GGA-PBEsol run on As3In5Sb2 (R3m), (11-20) surface plane, 8.9 Å slab finished: electron affinity = 4.02 eV
HSE03 run on Mg4O5Zn (R-3m), In_Zn, substituted fraction x = 1/4 (remark: doubtful) finished: net spin moment of the cell = 0.500 μB, largest spin moment on one atom = 0.066 μB
GGA-PBE run on Al3As2Sb (I-4m2), Al_Sb^{0}, periodic cell with 54 atoms finished: calculated widest gap near the Fermi level = 0.463 eV, calculated gap between filled and empty levels = 0.000 eV
GGA-PBE run on tetragonal perovskite O3PbTi, Al_Pb, 25% Al substitution finished: calculated widest gap near the Fermi level = 2.532 eV, calculated gap between filled and empty levels = 0.000 eV
r²SCAN run on CSc2Se (R3m), (11-20) surface plane, 5.7 Å slab finished: surface energy = 0.86 J/m²
r2SCAN+D3(BJ) run on GaIn3Se2Te2 (P3m1), Va_Ga^{0}, 32-atom cell, chemical potentials of the pure elements finished: formation energy = 2.31 eV
GGA-PBE run on Al2PAs (Cm), (010) surface, 4.0 Å film finished: electron affinity = 3.73 eV
GGA-PBE run on La2O6W (R-3), (11-20) surface plane, 6.4 Å slab finished: electron affinity = 2.54 eV
r²SCAN run on Si4TiZr3 (Pm), Al_Si (site 2 of 4), substituted fraction x = 1/16 finished: substitution energy = 0.71 eV
GGA-PBE run on Al2As2In3Sb3 (Imm2), (100) surface plane, 8.9 Å slab finished: ionization energy = 4.65 eV
GGA-PBEsol run on ISi2Y3 (P-3m1), (11-20) surface plane, 8.3 Å slab finished: work function = 3.49 eV
PET-MAD-S 1.6 (machine-learned potential) run on GaIn3P3Sb (R3m), Sb_Ga^{0}, 32-atom cell, chemical potentials of the pure elements finished: formation energy = 2.12 eV